{"compound": "STe3Zr2", "space_group": "Pm, No. 6", "method": "HSE06", "electronic density of states near the Fermi level (within about 0.2 eV) [states/eV per atom]": 0.057}
{"compound": "Al5PtTi4", "space_group": "P4/m, No. 83", "system": "uniaxially strained by -1.2% along [001]", "method": "PBEsol", "electronic density of states near the Fermi level (within about 0.2 eV) [states/eV per atom]": 0.618, "energy difference ΔE with respect to the unstrained lattice [meV atom⁻¹]": 0.581, "tension-positive uniaxial stress [GPa]": -0.796}
{"compound": "Al3Fe2Pt", "space_group": "P4/mmm, No. 123", "system": "uniaxially strained by +1% along [100]", "method": "PBEsol", "electronic density of states near the Fermi level (within about 0.2 eV) [states/eV per atom]": 0.721, "electron spin polarization in an energy window around E_F [%]": -43.28, "largest local spin magnetic moment μ_spin [μ_B]": 0.291, "energy difference ΔE with respect to the unstrained lattice [meV atom⁻¹]": 0.384, "tension-positive uniaxial stress [GPa]": 1.036}
{"compound": "Co7Mn", "space_group": "Fm-3m, No. 225", "method": "PBEsol", "electronic density of states near the Fermi level (within about 0.2 eV) [states/eV per atom]": 1.386, "electron spin polarization in an energy window around E_F [%]": -28.16, "largest local spin magnetic moment μ_spin [μ_B]": 2.120}
{"compound": "B2 CoFe", "space_group": "Pm-3m", "method": "PBEsol", "electronic density of states near the Fermi level (within about 0.2 eV) [states/eV per atom]": 0.825, "Fermi-surface average of v_F [10⁵ m/s]": 3.618, "electron spin polarization in an energy window around E_F [%]": -62.20, "largest local spin magnetic moment μ_spin [μ_B]": 2.715, "MAE (positive for easy axis) [meV atom⁻¹]": 0.000, "magnetocrystalline anisotropy energy density (positive for an easy axis) [MJ/m³]": 0.000, "observed": "ordered moment 3 μB (B2, for Fe, ordered alloy, approximate value, polarised neutron diffraction); Fe0.5Co0.5 (alloy): magnetic anisotropy constant -0.0068 MJ/m³ (293 K, K1; composition in %)"}
{"compound": "Ag3CoSc4", "space_group": "P4/mmm, No. 123", "method": "EV93", "electronic density of states near the Fermi level (within about 0.2 eV) [states/eV per atom]": 0.812, "electron spin polarization in an energy window around E_F [%]": 2.46, "largest local spin magnetic moment μ_spin [μ_B]": 0.990}
{"compound": "Hg2SSnTe2", "space_group": "P3m1, No. 156", "method": "SG4", "electronic density of states near the Fermi level (within about 0.2 eV) [states/eV per atom]": 0.067, "polycrystalline shear modulus in the Voigt-Reuss-Hill approximation [GPa]": 11.82, "E_Hill [GPa]": 31.77, "elastic constant C11 [GPa]": 66.55, "elastic constant C12 [GPa]": 44.18, "elastic constant C13 [GPa]": 14.89}
{"compound": "FeLaSi2", "space_group": "Cmcm, No. 63", "method": "r2SCAN", "electronic density of states near the Fermi level (within about 0.2 eV) [states/eV per atom]": 0.497}